DFT results

Sc4IrAl3 (Pmmm) by r2SCAN => lattice parameter a 3.479 Å, b lattice parameter 4.635 Å, lattice parameter c 9.143 Å
Ga2SnBi2 (I4/mmm), Ag substituting for Bi, 1 in 10 by PBEsol => lattice parameter a 3.831 Å, lattice parameter c 17.10 Å, average of the 13 shortest interatomic distances from the doping site 3.311 Å, relative change in mean atomic volume -1.757 %